Relaxed structures from a DFT study of a vacancy of O at the 180° domain wall on (010) in polar orthorhombic (Pca21) ZrO2

They can include metastable forms and reference structures, such as a clean host or a free molecule. Learned potentials proposed many of the starting structures, and made any amorphous part.

The defect with the wall at one place (O175Zr88), relaxed in r2SCAN+rVV10:
263
Lattice="5.0826 5.2714 0 -5.0826 5.2714 0 0.0003 -0.0006 55.8337" pbc="T T T"
O -1.293 1.573 0.066
O -3.833 6.353 0.062
O 1.249 6.353 0.062
O -1.293 6.844 0.066
Zr 0.018 2.658 1.257
Zr -2.531 5.259 1.256
Zr 2.552 5.259 1.256
Zr 0.018 7.929 1.257
O 1.273 1.633 2.532
O -1.27 3.669 2.533
O -3.81 4.235 2.534
O 1.272 4.235 2.534
O -1.269 6.27 2.535
O 3.813 6.27 2.535
O 1.273 6.905 2.532
O -1.27 8.94 2.533
Zr -2.549 2.645 3.811
Zr 2.534 2.645 3.811
Zr -0.015 5.246 3.811
Zr -0.015 10.518 3.81
O -1.246 1.551 5.005
O -3.786 6.331 5.001
O 1.297 6.331 5.001
O -1.246 6.822 5.005
O -1.166 4.147 5.148
O 3.917 4.147 5.147
O 1.376 3.733 5.151
O 1.376 9.005 5.151
Zr 0.085 2.51 6.291
Zr -2.461 5.366 6.291
Zr 2.622 5.366 6.291
Zr 0.085 7.782 6.291
O -0.723 6.001 7.324
O 4.36 6.001 7.324
O -3.265 7.14 7.325
O 1.817 7.14 7.325
O -0.773 3.379 7.913
O -3.313 4.489 7.913
O 1.769 4.489 7.913
O -0.773 8.651 7.913
Zr -2.517 2.761 8.974
Zr 2.565 2.761 8.974
Zr 0.023 5.107 8.972
Zr 0.023 10.378 8.972
O -1.228 1.415 9.984
O -3.769 6.45 9.984
O 1.314 6.45 9.984
O -1.228 6.687 9.984
O 1.312 3.821 10.337
O -1.229 4.043 10.336
O 3.854 4.043 10.336
O 1.312 9.093 10.337
Zr 0.037 2.457 11.347
Zr -2.505 5.405 11.348
Zr 2.578 5.405 11.348
Zr 0.037 7.729 11.347
O -0.678 5.951 12.348
O 4.405 5.951 12.348
O -3.22 7.18 12.348
O 1.863 7.18 12.348
O -0.683 3.317 13.043
O -3.224 4.542 13.043
O 1.858 4.542 13.043
O -0.683 8.588 13.043
Zr -2.511 2.77 14.048
Zr 2.572 2.77 14.048
Zr 0.03 5.087 14.047
Zr 0.03 10.358 14.047
O -1.232 1.392 15.039
O -3.773 6.463 15.039
O 1.31 6.463 15.039
O -1.232 6.663 15.039
O 1.309 3.827 15.417
O -1.232 4.027 15.417
O 3.851 4.027 15.417
O 1.309 9.099 15.417
Zr 0.031 2.448 16.409
Zr -2.51 5.404 16.41
Zr 2.572 5.404 16.41
Zr 0.032 7.72 16.409
O -0.681 5.949 17.413
O 4.402 5.948 17.413
O -3.224 7.173 17.414
O 1.86 7.174 17.413
O -0.676 3.31 18.107
O -3.216 4.539 18.109
O 1.866 4.538 18.107
O -0.675 8.582 18.108
Zr -2.501 2.762 19.11
Zr 2.582 2.762 19.109
Zr 0.04 5.085 19.108
Zr 0.041 10.359 19.11
O -1.223 1.4 20.118
O -3.764 6.448 20.124
O 1.318 6.446 20.116
O -1.225 6.67 20.121
O 1.318 3.802 20.472
O -1.223 4.042 20.472
O 3.859 4.042 20.469
O 1.318 9.077 20.473
Zr 0.028 2.459 21.486
Zr -2.509 5.386 21.485
Zr 2.569 5.383 21.482
Zr 0.029 7.73 21.481
O -0.764 6.002 22.546
O 4.315 5.999 22.537
O 1.776 7.113 22.537
O 1.765 1.833 22.56
O -0.72 3.352 23.133
O -3.253 4.492 23.134
O 1.82 4.488 23.13
O -0.716 8.624 23.125
Zr -2.458 2.709 24.162
Zr 0.093 5.126 24.171
Zr -2.448 7.99 24.171
Zr 0.098 10.409 24.16
O -1.152 1.49 25.287
O 1.39 6.347 25.302
O -3.706 6.35 25.349
O -1.16 6.756 25.311
O 3.843 4.173 25.422
O 1.303 8.95 25.448
O 1.301 3.669 25.462
O -1.239 4.157 25.461
Zr -0.015 2.568 26.641
Zr 2.564 5.255 26.647
Zr -0.003 7.866 26.64
Zr -2.528 5.251 26.652
O -1.237 3.631 27.933
O -3.784 4.246 27.919
O 1.3 4.253 27.946
O -1.273 6.29 27.949
O 3.809 6.3 27.897
O 1.27 6.856 27.929
O -1.28 8.878 27.86
O 1.226 1.585 27.996
Zr -2.521 2.623 29.183
Zr -5.003 5.32 29.221
Zr 0.034 5.263 29.177
Zr -2.524 7.901 29.192
O 1.236 3.639 30.422
O -1.3 4.236 30.388
O 3.775 4.213 30.362
O 1.246 9.016 30.381
O -1.253 1.538 30.477
O 1.184 6.392 30.529
O -1.463 6.828 30.626
Zr -2.628 5.23 31.646
Zr -0.141 2.802 31.723
Zr 2.466 5.153 31.676
Zr -0.086 8.063 31.679
O -1.882 3.42 32.7
O 3.272 3.433 32.728
O -4.403 4.592 32.671
O 0.72 4.57 32.717
O 0.802 1.893 33.27
O -1.783 6.06 33.329
O 3.316 6.093 33.266
O 0.746 7.198 33.312
Zr -0.03 0.176 34.346
Zr -0.037 5.458 34.364
Zr -2.562 7.783 34.364
Zr 2.501 7.794 34.367
O 1.222 3.865 35.368
O -1.319 4.098 35.367
O 3.765 4.104 35.369
O 1.219 9.148 35.359
O -1.317 1.456 35.71
O -3.861 6.512 35.715
O 1.226 6.516 35.725
O -1.316 6.729 35.743
Zr -0.042 2.821 36.728
Zr -2.583 5.148 36.731
Zr 2.499 5.143 36.73
Zr -0.04 8.101 36.735
O -1.874 3.367 37.726
O 3.215 3.37 37.734
O -4.41 4.601 37.73
O 0.67 4.599 37.73
O 0.678 1.962 38.427
O -1.867 6.002 38.433
O 3.221 6.006 38.425
O 0.675 7.233 38.43
Zr -0.032 0.191 39.432
Zr -0.033 5.46 39.431
Zr -2.573 7.775 39.432
Zr 2.509 7.775 39.43
O 1.231 3.883 40.42
O -1.31 4.078 40.42
O 3.773 4.08 40.421
O 1.231 9.155 40.419
O -1.31 1.443 40.801
O -3.852 6.52 40.803
O 1.232 6.519 40.801
O -1.31 6.714 40.804
Zr -0.032 2.824 41.792
Zr -2.573 5.136 41.791
Zr 2.509 5.137 41.791
Zr -0.031 8.095 41.792
O -1.871 3.36 42.787
O 3.212 3.36 42.788
O -4.411 4.598 42.788
O 0.671 4.598 42.788
O 0.671 1.962 43.497
O -1.87 5.995 43.497
O 3.214 5.995 43.496
O 0.671 7.233 43.497
Zr -0.03 0.186 44.494
Zr -0.03 5.457 44.494
Zr -2.571 7.769 44.493
Zr 2.512 7.769 44.493
O 1.234 3.879 45.483
O -1.307 4.074 45.483
O 3.776 4.074 45.483
O 1.234 9.15 45.483
O -1.307 1.439 45.864
O -3.848 6.514 45.864
O 1.235 6.514 45.864
O -1.307 6.71 45.864
Zr -0.027 2.817 46.854
Zr -2.569 5.133 46.853
Zr 2.514 5.133 46.853
Zr -0.027 8.089 46.855
O -1.857 3.361 47.857
O 3.225 3.361 47.857
O -4.398 4.587 47.857
O 0.684 4.587 47.857
O 0.678 1.953 48.554
O -1.862 5.994 48.554
O 3.22 5.994 48.554
O 0.679 7.224 48.554
Zr -0.035 0.175 49.555
Zr -0.035 5.446 49.555
Zr -2.575 7.77 49.554
Zr 2.507 7.77 49.554
O 1.231 3.86 50.564
O -1.31 4.082 50.564
O 3.773 4.082 50.564
O 1.231 9.132 50.564
O -1.311 1.453 50.917
O -3.852 6.488 50.917
O 1.231 6.488 50.917
O -1.311 6.725 50.917
Zr -0.02 2.797 51.929
Zr -2.562 5.142 51.927
Zr 2.52 5.142 51.927
Zr -0.02 8.068 51.929
O -1.767 3.413 52.987
O -4.308 4.524 52.987
O 0.775 4.524 52.987
O -1.767 8.685 52.987
O 0.726 1.902 53.577
O -1.814 6.034 53.576
O 3.268 6.034 53.576
O 0.726 7.174 53.577
Zr -0.081 0.122 54.611
Zr -0.081 5.393 54.611
Zr -2.619 7.809 54.611
Zr 2.464 7.809 54.611
O -1.373 4.17 55.749
O 3.71 4.17 55.749
O 1.169 3.756 55.753
O 1.169 9.027 55.753

The defect with the wall at one place (O175Zr88), relaxed in r2SCAN+rVV10:
263
Lattice="5.0826 5.2714 0 -5.0826 5.2714 0 0.0003 -0.0006 55.8337" pbc="T T T"
O -1.333 1.552 0.07
O -3.876 6.332 0.074
O 1.207 6.332 0.074
O -1.333 6.824 0.07
Zr -0.031 2.646 1.264
Zr -2.565 5.247 1.265
Zr 2.518 5.247 1.265
Zr -0.031 7.917 1.264
O 1.23 1.634 2.543
O -1.31 3.669 2.542
O -3.852 4.235 2.542
O 1.231 4.235 2.542
O -1.31 6.271 2.54
O 3.773 6.271 2.54
O 1.23 6.905 2.543
O -1.31 8.94 2.542
Zr 2.485 2.657 3.818
Zr -0.049 5.259 3.819
Zr 5.034 5.259 3.819
Zr 2.485 7.929 3.818
O -1.286 1.573 5.009
O -3.829 6.352 5.013
O 1.254 6.352 5.013
O -1.286 6.844 5.009
O 1.335 3.756 5.156
O -1.206 4.17 5.16
O 3.877 4.17 5.16
O 1.335 9.027 5.156
Zr 0.04 2.537 6.298
Zr -2.498 5.393 6.299
Zr 2.585 5.393 6.299
Zr 0.04 7.809 6.298
O 1.777 1.902 7.332
O -0.765 6.034 7.333
O 4.318 6.034 7.333
O 1.778 7.174 7.332
O -0.812 3.413 7.922
O -3.354 4.524 7.922
O 1.729 4.524 7.922
O -0.812 8.685 7.922
Zr -2.559 2.796 8.98
Zr 2.524 2.796 8.98
Zr -0.017 5.142 8.982
Zr -0.016 10.413 8.982
O -1.268 1.453 9.992
O -3.81 6.488 9.992
O 1.273 6.488 9.992
O -1.268 6.725 9.992
O 1.272 3.86 10.345
O -1.269 4.082 10.345
O 3.814 4.082 10.345
O 1.273 9.131 10.345
Zr -0.004 2.498 11.355
Zr -2.544 5.446 11.354
Zr 2.538 5.446 11.354
Zr -0.004 7.769 11.355
O 1.825 1.952 12.355
O -0.717 5.994 12.355
O 4.366 5.994 12.355
O 1.825 7.224 12.355
O -0.722 3.361 13.052
O -3.264 4.587 13.052
O 1.819 4.587 13.052
O -0.722 8.632 13.052
Zr -2.552 2.817 14.054
Zr 2.53 2.817 14.055
Zr -0.01 5.133 14.055
Zr -0.01 10.404 14.055
O -1.272 1.439 15.044
O -3.814 6.513 15.044
O 1.269 6.513 15.045
O -1.272 6.71 15.044
O 1.269 3.879 15.426
O -1.273 4.074 15.426
O 3.81 4.073 15.426
O 1.269 9.15 15.426
Zr -0.008 2.498 16.416
Zr -2.549 5.457 16.415
Zr 2.534 5.457 16.415
Zr -0.008 7.769 16.416
O 1.832 1.962 17.412
O -0.711 5.995 17.413
O 4.373 5.994 17.412
O 1.832 7.233 17.412
O -0.709 3.36 18.121
O -3.251 4.598 18.121
O 1.832 4.598 18.121
O -0.709 8.631 18.121
Zr -2.548 2.824 19.117
Zr 2.535 2.823 19.117
Zr -0.006 5.136 19.118
Zr -0.006 10.408 19.118
O -1.27 1.442 20.105
O -3.811 6.519 20.106
O 1.271 6.519 20.108
O -1.27 6.714 20.108
O 1.272 3.883 20.489
O -1.27 4.08 20.488
O 3.813 4.078 20.489
O 1.272 9.155 20.49
Zr -0.007 2.503 21.477
Zr -2.548 5.462 21.477
Zr 2.535 5.46 21.477
Zr -0.007 7.775 21.479
O 1.824 1.961 22.482
O -0.718 6.006 22.484
O 4.37 6.002 22.476
O 1.827 7.233 22.479
O -0.712 3.37 23.175
O -3.253 4.601 23.179
O 1.832 4.598 23.179
O -0.706 8.638 23.182
Zr -2.54 2.829 24.174
Zr 2.545 2.82 24.181
Zr 0.004 5.143 24.179
Zr 0.003 10.419 24.178
O -1.264 1.458 25.166
O -3.802 6.511 25.195
O 1.277 6.516 25.184
O -1.263 6.727 25.199
O 1.281 3.865 25.541
O -1.262 4.104 25.54
O 3.822 4.098 25.542
O 1.284 9.147 25.55
Zr -0.019 2.511 26.546
Zr 2.54 5.457 26.546
Zr 0.001 7.794 26.542
Zr -2.55 5.447 26.564
O 1.698 1.891 27.642
O -0.815 6.094 27.644
O 4.284 6.061 27.581
O 1.755 7.197 27.598
O -0.772 3.434 28.18
O -3.262 4.59 28.238
O 1.782 4.57 28.192
O -0.7 8.694 28.207
Zr -2.494 2.791 29.23
Zr 2.644 2.802 29.186
Zr 0.036 5.153 29.233
Zr -5.035 5.23 29.264
O -1.116 1.556 30.282
O 1.318 6.391 30.381
O -1.327 6.809 30.431
O 1.267 3.638 30.488
O -1.272 4.212 30.548
O 3.803 4.235 30.522
O 1.257 9.015 30.529
Zr -0.056 2.628 31.717
Zr -2.658 5.319 31.689
Zr 2.468 5.262 31.733
Zr -0.059 7.893 31.727
O 1.279 1.584 32.912
O -3.876 4.245 32.992
O 1.205 4.251 32.965
O -1.303 6.3 33.011
O 3.777 6.29 32.959
O 1.234 6.856 32.98
O -1.341 8.902 32.978
O -1.298 3.606 33.05
Zr -0.061 5.254 34.262
Zr 5.03 5.25 34.257
Zr -2.565 7.84 34.268
Zr 2.505 7.867 34.269
O 1.201 3.669 35.448
O 3.741 4.158 35.449
O -1.341 4.174 35.488
O 1.2 8.95 35.462
O -1.421 1.485 35.598
O 1.111 6.347 35.608
O -3.957 6.35 35.561
O -1.429 6.762 35.622
Zr -0.133 2.718 36.739
Zr -2.679 5.138 36.75
Zr 2.409 5.127 36.739
Zr -0.122 7.981 36.747
O -1.864 3.353 37.784
O 3.223 3.353 37.777
O 0.682 4.487 37.78
O 0.673 9.763 37.776
O 0.738 1.833 38.349
O -1.813 6 38.372
O 3.267 6.002 38.363
O 0.726 7.112 38.372
Zr -0.071 0.115 39.425
Zr -0.067 5.384 39.428
Zr -2.608 7.731 39.423
Zr 2.473 7.731 39.428
O 1.184 3.803 40.437
O -1.357 4.043 40.441
O 3.725 4.042 40.437
O 1.184 9.077 40.437
O -3.9 6.449 40.785
O 1.184 6.446 40.793
O -1.357 6.672 40.791
O 3.727 6.671 40.789
Zr -0.08 2.763 41.8
Zr -2.622 5.088 41.8
Zr 2.462 5.086 41.801
Zr -0.08 8.034 41.8
O -1.906 3.312 42.802
O 3.178 3.311 42.802
O 0.637 4.538 42.802
O 0.635 9.811 42.801
O 0.644 1.902 43.496
O -1.899 5.949 43.497
O 3.184 5.95 43.496
O 0.642 7.175 43.497
Zr -0.07 0.133 44.5
Zr -0.07 5.405 44.5
Zr -2.611 7.721 44.501
Zr 2.471 7.721 44.501
O 1.194 3.828 45.492
O -1.348 4.028 45.492
O 3.735 4.028 45.492
O 1.194 9.1 45.492
O -3.89 6.464 45.871
O 1.193 6.464 45.871
O -1.348 6.664 45.871
O 3.735 6.664 45.87
Zr -0.069 2.771 46.862
Zr -2.61 5.088 46.863
Zr 2.473 5.088 46.863
Zr -0.069 8.042 46.862
O -1.897 3.317 47.866
O 3.186 3.318 47.866
O 0.644 4.542 47.866
O 0.644 9.814 47.866
O 0.64 1.91 48.561
O -1.902 5.952 48.561
O 3.181 5.952 48.561
O 0.64 7.181 48.561
Zr -0.075 0.134 49.562
Zr -0.075 5.406 49.562
Zr -2.617 7.729 49.562
Zr 2.466 7.729 49.562
O 1.191 3.822 50.573
O -1.351 4.044 50.573
O 3.732 4.044 50.573
O 1.191 9.093 50.573
O -1.351 1.416 50.925
O -3.893 6.45 50.925
O 1.19 6.45 50.925
O -1.351 6.688 50.925
Zr -0.062 2.762 51.935
Zr -2.603 5.107 51.937
Zr 2.48 5.107 51.937
Zr -0.062 8.033 51.935
O -1.806 3.38 52.996
O 0.734 4.49 52.996
O -1.806 8.652 52.996
O 0.735 9.761 52.996
O 0.686 1.869 53.584
O -1.856 6.002 53.585
O 3.227 6.002 53.585
O 0.686 7.141 53.584
Zr 2.419 2.511 54.618
Zr -0.119 5.366 54.618
Zr 4.964 5.366 54.618
Zr 2.419 7.782 54.618
O 1.127 3.734 55.758
O -1.413 4.148 55.761
O 3.669 4.148 55.761
O 1.127 9.005 55.758

The defect with the wall at one place (O175Zr88), relaxed in r2SCAN+rVV10:
263
Lattice="5.0826 5.2714 0 -5.0826 5.2714 0 0.0003 -0.0006 55.8337" pbc="T T T"
O -1.335 1.563 0.071
O -3.877 6.342 0.073
O 1.206 6.342 0.072
O -1.335 6.835 0.071
Zr -0.03 2.653 1.265
Zr -2.568 5.255 1.265
Zr 2.514 5.255 1.264
Zr -0.03 7.924 1.265
O 1.23 1.636 2.542
O -1.311 3.672 2.543
O -3.852 4.238 2.542
O 1.23 4.238 2.542
O -1.311 6.274 2.541
O 3.771 6.274 2.541
O 1.23 6.908 2.541
O -1.31 8.943 2.543
Zr 2.486 2.656 3.819
Zr -0.053 5.257 3.818
Zr 5.03 5.257 3.818
Zr 2.486 7.927 3.819
O -1.288 1.567 5.01
O -3.83 6.347 5.012
O 1.253 6.347 5.011
O -1.288 6.839 5.01
O 1.333 3.75 5.158
O -1.208 4.165 5.158
O 3.875 4.165 5.158
O 1.334 9.022 5.158
Zr 0.039 2.53 6.298
Zr -2.501 5.386 6.298
Zr 2.582 5.386 6.298
Zr 0.039 7.801 6.299
O 1.776 1.892 7.333
O -0.766 6.024 7.333
O 4.317 6.024 7.333
O 1.776 7.164 7.332
O -0.814 3.403 7.922
O -3.356 4.514 7.921
O 1.727 4.514 7.921
O -0.814 8.675 7.922
Zr -2.56 2.786 8.981
Zr 2.523 2.786 8.981
Zr -0.018 5.131 8.981
Zr -0.018 10.403 8.981
O -1.269 1.442 9.992
O -3.811 6.476 9.992
O 1.272 6.476 9.992
O -1.269 6.713 9.992
O 1.272 3.848 10.345
O -1.27 4.07 10.345
O 3.813 4.07 10.345
O 1.272 9.12 10.345
Zr -0.004 2.485 11.355
Zr -2.545 5.433 11.355
Zr 2.538 5.433 11.355
Zr -0.004 7.757 11.355
O 1.825 1.939 12.355
O -0.717 5.98 12.355
O 4.366 5.98 12.355
O 1.825 7.21 12.355
O -0.722 3.346 13.052
O -3.263 4.573 13.052
O 1.819 4.573 13.052
O -0.722 8.618 13.053
Zr -2.552 2.802 14.055
Zr 2.531 2.802 14.055
Zr -0.01 5.118 14.055
Zr -0.01 10.389 14.055
O -1.272 1.423 15.045
O -3.813 6.498 15.045
O 1.269 6.498 15.045
O -1.272 6.694 15.045
O 1.27 3.863 15.427
O -1.272 4.057 15.427
O 3.811 4.057 15.427
O 1.27 9.134 15.427
Zr -0.007 2.481 16.415
Zr -2.549 5.44 16.415
Zr 2.534 5.44 16.415
Zr -0.007 7.752 16.415
O 1.834 1.945 17.411
O -0.708 5.976 17.412
O 4.375 5.976 17.411
O 1.834 7.216 17.412
O -0.707 3.341 18.122
O -3.249 4.58 18.122
O 1.834 4.58 18.122
O -0.707 8.612 18.122
Zr -2.547 2.805 19.118
Zr 2.536 2.805 19.118
Zr -0.005 5.117 19.118
Zr -0.006 10.388 19.118
O -1.269 1.421 20.104
O -3.81 6.501 20.104
O 1.272 6.501 20.105
O -1.269 6.693 20.106
O 1.273 3.865 20.49
O -1.268 4.057 20.49
O 3.814 4.056 20.491
O 1.273 9.137 20.491
Zr -0.004 2.48 21.476
Zr -2.545 5.442 21.476
Zr 2.538 5.441 21.477
Zr -0.004 7.753 21.477
O 1.836 1.945 22.474
O -0.705 5.978 22.475
O 4.381 5.975 22.471
O 1.839 7.218 22.471
O -0.704 3.343 23.181
O -3.245 4.583 23.184
O 1.839 4.582 23.184
O -0.699 8.612 23.187
Zr -2.544 2.81 24.176
Zr 2.54 2.804 24.181
Zr -0.001 5.116 24.18
Zr -0.001 10.391 24.18
O -1.265 1.422 25.155
O -3.804 6.501 25.175
O 1.275 6.505 25.165
O -1.269 6.692 25.173
O -1.266 4.059 25.546
O 1.276 3.859 25.55
O 3.818 4.057 25.552
O 1.28 9.143 25.558
Zr -0.012 2.475 26.535
Zr -2.54 5.436 26.545
Zr 2.542 5.446 26.534
Zr 0.006 7.756 26.535
O -0.711 5.992 27.543
O 4.37 5.977 27.531
O 1.845 7.23 27.533
O 1.79 1.919 27.577
O -0.725 3.355 28.222
O 1.825 4.592 28.223
O -3.215 4.611 28.28
O -0.663 8.611 28.251
Zr -2.536 2.804 29.242
Zr 2.575 2.826 29.207
Zr -0.014 5.102 29.235
Zr 0.012 10.417 29.26
O -1.185 1.43 30.215
O 1.275 6.468 30.243
O -1.342 6.685 30.245
O 1.273 3.773 30.558
O -1.263 4.059 30.604
O 3.817 4.084 30.603
O 1.269 9.118 30.605
Zr -0.006 2.489 31.622
Zr -2.6 5.391 31.603
Zr 2.526 5.409 31.623
Zr -0.042 7.743 31.609
O 1.747 1.866 32.623
O -0.797 6.029 32.658
O 4.235 6.038 32.693
O 1.729 7.152 32.652
O 1.75 4.505 33.231
O -0.782 8.65 33.248
O -0.765 3.363 33.294
O -3.318 4.52 33.282
Zr -2.514 2.736 34.294
Zr 2.564 2.732 34.287
Zr 0.011 5.151 34.289
Zr 0.022 10.417 34.295
O -3.763 6.38 35.418
O 1.319 6.372 35.42
O -1.224 6.787 35.423
O -1.228 1.511 35.454
O 1.239 3.701 35.571
O -1.308 4.192 35.592
O 3.771 4.182 35.571
O 1.234 8.97 35.589
Zr -0.068 2.617 36.772
Zr -2.618 5.282 36.771
Zr 2.475 5.287 36.765
Zr -0.072 7.876 36.77
O 1.217 1.594 38.042
O 1.217 4.264 38.044
O -1.324 6.298 38.042
O 1.217 6.866 38.043
O -1.324 8.901 38.044
O -1.321 3.629 38.056
O -3.863 4.264 38.056
O 3.754 6.297 38.058
Zr 2.502 2.612 39.322
Zr -0.042 5.279 39.322
Zr 5.042 5.282 39.327
Zr 2.501 7.88 39.327
O 1.196 3.701 40.515
O -1.345 4.193 40.521
O 3.737 4.192 40.516
O 1.197 8.971 40.521
O -1.426 1.519 40.67
O -3.966 6.376 40.661
O 1.116 6.374 40.659
O -1.425 6.791 40.66
Zr -0.13 2.74 41.805
Zr -2.673 5.156 41.805
Zr 2.411 5.157 41.804
Zr -0.132 8.008 41.804
O -1.862 3.381 42.842
O 3.219 3.38 42.839
O 0.679 4.516 42.839
O 0.677 9.787 42.84
O 0.728 1.866 43.426
O -1.812 6.031 43.424
O 3.268 6.029 43.428
O 0.729 7.138 43.425
Zr -0.07 0.139 44.487
Zr -0.07 5.41 44.486
Zr -2.611 7.758 44.486
Zr 2.472 7.757 44.487
O 1.183 3.828 45.501
O -1.358 4.069 45.501
O 3.724 4.069 45.501
O 1.183 9.099 45.501
O -1.357 1.427 45.85
O -3.899 6.47 45.849
O 1.184 6.47 45.849
O -1.357 6.699 45.849
Zr -0.079 2.785 46.862
Zr -2.62 5.113 46.862
Zr 2.462 5.113 46.862
Zr -0.079 8.056 46.862
O -1.892 3.342 47.872
O 3.19 3.342 47.872
O 0.649 4.556 47.872
O 0.649 9.827 47.872
O 0.649 1.921 48.551
O -1.892 5.978 48.551
O 3.19 5.978 48.551
O 0.649 7.192 48.551
Zr -0.077 0.149 49.56
Zr -0.077 5.421 49.56
Zr -2.618 7.749 49.56
Zr 2.464 7.749 49.56
O 1.187 3.835 50.574
O -1.354 4.064 50.574
O 3.728 4.064 50.574
O 1.187 9.107 50.574
O -1.354 1.435 50.922
O -3.896 6.464 50.922
O 1.187 6.464 50.922
O -1.355 6.707 50.922
Zr -0.064 2.776 51.936
Zr -2.605 5.124 51.937
Zr 2.477 5.124 51.937
Zr -0.064 8.047 51.936
O -1.804 3.397 52.999
O 0.737 4.503 52.999
O -1.805 8.669 52.999
O 0.737 9.774 52.998
O 0.688 1.882 53.582
O -1.853 6.019 53.582
O 3.229 6.019 53.582
O 0.688 7.153 53.582
Zr 2.419 2.524 54.618
Zr -0.121 5.378 54.618
Zr 4.962 5.378 54.618
Zr 2.419 7.796 54.618
O 1.127 3.744 55.76
O -1.415 4.16 55.76
O 3.668 4.16 55.761
O 1.126 9.015 55.76
